K$_2$Mg$_2$SbP in P2$_1$/m, #11, superlattice with a 2 + 2 repeat
functional: r2SCAN
average nearest-neighbor distance around P (CN = 4): 2.649 Å
average nearest-neighbor distance around Sb (CN = 4): 2.895 Å

CsPb2F5 in I4/mmm, +1.6% uniaxial strain along [100], other dimensions held
functional: HSE06
computed energy gap: 4.82 eV